Calculated properties

* reaction Rh(MeCp)(chd)* → Rh(MeCp)* + chd* on Rh(211), chd: 1,3-cyclohexadiene: r²SCAN+rVV10//rev-vdW-DF2 (remark: the same calculation in rev-vdW-DF2 missed its lab check; an adsorbate's ring lies on the surface, and has nearly left its metal; DFT didn't follow the whole path; the slab's lower magnetic state isn't used) activation barrier from the adsorbed reactant 0.11 eV
* P vacancy near the interface of coherently strained In0.5Ga0.5P on GaAs(001), in the In0.5Ga0.5P, 3.5 Å away from interface 1, site bonded to 2 gallium and 2 indium atoms: r2SCAN (remark: one site in one model; one charge is only metastable; includes a wider rearrangement of the stack; not converged with the cell's size; the same calculation in HSE06 missed its lab check) transition level above valence band of GaAs (-1/-3) 1.06 eV, transition level above valence band of GaAs (-2/-3) 1.06 eV